Simulation summary

AlN (wurtzite), Sr content 12.5% and Ti content 12.5% of cation sites, fully relaxed, single Al36Sr6Ti6N48 SQS
functional: r²SCAN
remark: the same calculation in r2SCAN+rVV10 missed its lab check
square of the thickness-mode electromechanical coupling factor kt: 4.7 %

a single Ru adatom on two layers of pseudomorphic Cu on Ir(111)
functional: r2SCAN+rVV10
remark: the adatom is metastable, as it's lower once it enters or rearranges the surface; it's partly embedded in the top layer; the added element's arrangement is assumed
adatom–Cu bond length (shortest) at the most stable site: 2.34 Å
adatom height at the lowest-energy site, relative to the outermost atom of the clean surface: 0.95 Å
Bader partial charge at the energetically preferred site: -0.04 e
absolute Hirshfeld spin moment of the adatom at its most stable site: 2.02 μ_B

bare Ru(0001) vs. a-Al2O3 (7.2 OH/nm²), initial uptake of trimethylaluminium after the inhibitor aniline (100 Pa; a full layer wherever it stays), precursor pressure at the surface 10 Pa
functional: transition-state theory on rev-vdW-DF2//r2SCAN+rVV10 (no better than guessing on published processes)
remark: this method missed its lab check on sticking probabilities; first steps on ideal surfaces, not a film's selectivity; one patch of a glass that a learned potential made; the slab has a lower form; this approach missed its lab check on selectivity; uptake on Ru(0001) may be too high
log10(R_Ru(0001)/R_Al2O3) for uptake at 150 °C: 0.0
log10(R_Ru(0001)/R_Al2O3) for uptake at 250 °C: 0.0
log10(R_Ru(0001)/R_Al2O3) for uptake at 350 °C: 0.0

adsorbate-free Ru(0001), reaction NMe2* → MeN=CH2* + H* (ligand's decomposition on a metal; following HNMe2 → NMe2* + H), in-plane supercell area 1.01 nm²
functional: RPBE//r2SCAN+rVV10
activation energy: 0.45 eV
barrier for the reverse reaction: 0.69 eV